| Compound | Symmetry | Case | Theory | Electron affinity (EA) [eV] | experimental value |
|---|---|---|---|---|---|
| 2H-GaS | - | ultrathin sheet, 4 layers | DFT-LDA | 4.26 | - |
| Ga3PAs2 | P3m1, #156 | (11-20) surface plane, 7.9 Å film | GGA-PBE | 3.94 | - |
| ordered Mg0.5Cd0.5I2 | - | ultrathin sheet | revTPSS | 3.98 | - |
| SnSi5C6 | P31m | (10-10) surface, 4.8 Å film | GGA-PBE | 5.12 | - |
| Ge5STe4 | Cm | (010) surface, 4.1 Å film | r2SCAN meta-GGA | 3.94 | - |
| zinc-blende InAs | F-43m | (110) surface, 8.8 Å film | RPBE | 4.00 | electron affinity = 4.9 eV (single crystal, (110) face, photoelectric threshold minus gap) |
| α-GaLiO2 | - | (11-20) surface plane, 8.7 Å film | HSE06@PBE | 2.80 | - |
| Si3CGe2 | I-4m2, #119 | (100) surface plane, 5.5 Å film, hydrogen-capped | GGA-PBE | 3.52 | - |
| 2H-SiC | P63mc, #186 | (10-10) surface plane, 10.7 Å film, hydrogen-capped | HSE06@PBE | 1.78 | - |
| monoclinic YLiO2 | - | (010) surface plane, 9.1 Å film | GGA-PBEsol | 1.60 | - |
| GeSi2C2Sn | P3m1, #156 | (11-20) surface plane, 7.1 Å film | r2SCAN+D3(BJ)-ATM | 4.23 | - |
| ordered Mg0.5Cd0.5Cl2 | P2/c, #13 | ultrathin sheet, 2 layers | DFT-LDA | 4.18 | - |
| MgO | Fm-3m | (001) surface, 8.5 Å film | GGA-PBE | 1.71 | MgO (Fm-3m): electron affinity = 1 eV |
| α-V2O5 | Pmmn | (010) surface, 17.4 Å film | r2SCAN meta-GGA | 5.66 | V2O5 (Pmmn): electron affinity = 6.46 eV |
| SnSi2Ge3 | I-4m2 | (100) surface, 6.1 Å film, hydrogen-capped | PBE0@PBE | 2.79 | - |
| WZ InP | - | (11-20) surface plane, 10.4 Å film | r2SCAN+SOC | 3.86 | InP (zinc blende, F-43m): electron affinity = 4.38 eV (300 K) |